CaFe11O16 [C222]
functional: r²SCAN+U
calculated energy gap: 0.20 eV

NaCu3HfSe4 [P-43m]
functional: HSE06
calculated energy gap: 2.51 eV

Ru2ReGa [Fm-3m]
functional: r2SCAN
calculated energy gap: 0.15 eV

IrSbSe [Pca21]
functional: HSE06
calculated energy gap: 1.53 eV

GdRhIn [P-62m]
functional: r2SCAN
calculated energy gap: 0.00 eV

IrPSe [Pca21]
functional: HSE06
calculated energy gap: 2.05 eV

Ba2CeSbO6 [C2/m]
functional: HSE06
calculated energy gap: 3.21 eV

CaAc2S4 [Pbam]
functional: HSE06
calculated energy gap: 2.45 eV